monoclinic ordered Mg$_{0.5}$Cd$_{0.5}$Se (010) surface [Cm, #8], film 8.5 angstroms in thickness
functional: PBEsol
electron affinity χ: 4.0 eV

trigonal NaRhS$_{2}$ (11$\bar{2}$0) surface [P$\bar{3}$m1, #164], film 9.0 angstroms in thickness
functional: r2SCAN
electron affinity χ: 4.4 eV

rhombohedral copper indium disulfide (CuInS$_{2}$) [R3m, #160], (11$\bar{2}$0)-oriented surface, film 7.8 angstroms in thickness
functional: N12-SX
electron affinity χ: 4.0 eV
measured: CuInS2 (chalcopyrite, I-42d): electron affinity = 4.04 eV

tetragonal Au$_{2}$ZnAt$_{4}$ (101) surface [I$\bar{4}$2m, #121], film 17.1 angstroms in thickness
functional: PBEsol
electron affinity χ: 4.3 eV